orthorhombic barium samarium zinc oxide BaSm<sub>2</sub>ZnO<sub>5</sub> in Pnma
functional: r2SCAN
shortest Zn–O bond length: 1.97 Å
shortest Sm–O bond length: 2.35 Å
shortest Ba–O bond length: 2.69 Å

tetragonal Ag-In-Sn compound Ag<sub>2</sub>InSn in P4/mmm
functional: r2SCAN
shortest Ag–In bond length: 3.10 Å
shortest Ag–Sn bond length: 3.10 Å

Ba2YCu2F11 in P32
functional: r2SCAN+U
shortest Cu–F bond length: 1.86 Å
shortest Y–F bond length: 2.14 Å
shortest Ba–F bond length: 2.60 Å

triclinic C<sub>20</sub>H<sub>15</sub>I<sub>2</sub>NO in P-1
functional: r2SCAN+rVV10
shortest C–H bond length: 1.08 Å
shortest C–O bond length: 1.23 Å
shortest C–N bond length: 1.36 Å
distance between nearest carbon atoms: 1.39 Å
shortest C–I bond length: 2.10 Å

rhombohedral Sc<sub>8</sub>GeP<sub>3</sub>Te<sub>4</sub> in R-3m
functional: r2SCAN
shortest Sc–P bond length: 2.65 Å
shortest Sc–Ge bond length: 2.68 Å
shortest Sc–Te bond length: 2.96 Å

tetragonal strontium palladium copper antimonide Sr<sub>2</sub>Pd<sub>3</sub>CuSb<sub>4</sub> in P-4m2
functional: r2SCAN
shortest Pd–Sb bond length: 2.66 Å
shortest Cu–Sb bond length: 2.69 Å
shortest Sr–Pd bond length: 3.48 Å

trigonal ordered Zr<sub>0.75</sub>Ti<sub>0.25</sub>Mn<sub>2</sub> in P3m1
functional: r2SCAN
distance between nearest manganese atoms: 2.52 Å
shortest Zr–Mn bond length: 2.95 Å
shortest Zr–Ti bond length: 2.95 Å

Li2V2(PO4)3 in P21/c
functional: r2SCAN+U
shortest P–O bond length: 1.51 Å
shortest V–O bond length: 1.84 Å
shortest Li–O bond length: 1.88 Å

orthorhombic barium copper fluoride Ba<sub>2</sub>CuF<sub>6</sub> in Cmce
functional: r2SCAN+U
shortest Cu–F bond length: 1.88 Å
shortest Ba–F bond length: 2.60 Å

monoclinic Ca-Mg-Au compound Ca<sub>2</sub>Mg<sub>3</sub>Au<sub>2</sub> in C2/m
functional: r2SCAN
shortest Mg–Au bond length: 2.77 Å
shortest Ca–Au bond length: 3.13 Å

monoclinic Hf-Zr-Rh compound Hf<sub>3</sub>Zr<sub>2</sub>Rh<sub>2</sub> in C2/m
functional: r2SCAN
shortest Hf–Rh bond length: 2.65 Å
shortest Zr–Rh bond length: 2.81 Å

hexagonal molybdenum nickel arsenide MoNiAs<sub>2</sub> in P6<sub>3</sub>/mmc
functional: r2SCAN
shortest Ni–As bond length: 2.40 Å
shortest Mo–As bond length: 2.56 Å

tetragonal Ta-Mn-Ru compound Ta<sub>5</sub>Mn<sub>4</sub>Ru in P4/mmm
functional: r2SCAN
shortest Ta–Mn bond length: 2.61 Å
shortest Ta–Ru bond length: 2.72 Å

trigonal W-Mo compound WMo<sub>2</sub> in P-3m1
functional: r2SCAN
distance between nearest molybdenum atoms: 2.73 Å
distance between nearest tungsten atoms: 2.73 Å

orthorhombic strontium osmium oxide SrOsO<sub>4</sub> in Pbcm
functional: r2SCAN
shortest Os–O bond length: 1.83 Å
shortest Sr–O bond length: 2.49 Å

monoclinic strontium antimonide SrSb<sub>3</sub> in C2/m
functional: r2SCAN+rVV10
distance between nearest antimony atoms: 2.85 Å
shortest Sr–Sb bond length: 3.37 Å

rhombohedral Hf<sub>2</sub>CS in R3m
functional: r2SCAN
shortest Hf–C bond length: 2.25 Å
shortest Hf–S bond length: 2.65 Å

Tutton salt Rb<sub>2</sub>Cu(SO<sub>4</sub>)<sub>2</sub>·6H<sub>2</sub>O
functional: r2SCAN
shortest H–O bond length: 0.98 Å
shortest S–O bond length: 1.47 Å
shortest Cu–O bond length: 1.94 Å
shortest Rb–O bond length: 2.95 Å

tetragonal barium telluride Ba<sub>2</sub>Te<sub>3</sub> in I4<sub>1</sub>/amd
functional: r2SCAN+rVV10
distance between nearest tellurium atoms: 3.22 Å
shortest Ba–Te bond length: 3.36 Å

monoclinic La<sub>3</sub>NTeSe in P2<sub>1</sub>/m
functional: r2SCAN+rVV10
shortest La–N bond length: 2.25 Å
shortest La–Se bond length: 2.98 Å
shortest La–Te bond length: 3.25 Å

Ta2Nb5 in R-3m
functional: r2SCAN
distance between nearest niobium atoms: 2.84 Å
shortest Ta–Nb bond length: 2.85 Å

orthorhombic Dy-Ga compound Dy<sub>3</sub>Ga<sub>5</sub> in Pnma
functional: r2SCAN
distance between nearest gallium atoms: 2.60 Å
shortest Dy–Ga bond length: 2.84 Å

hexagonal barium zinc germanide BaZnGe in P6<sub>3</sub>/mmc
functional: r2SCAN
shortest Zn–Ge bond length: 2.55 Å
shortest Ba–Zn bond length: 3.54 Å

Ba3CaPt2 in C2/m
functional: r2SCAN+rVV10
shortest Ca–Pt bond length: 2.90 Å
shortest Ba–Pt bond length: 3.02 Å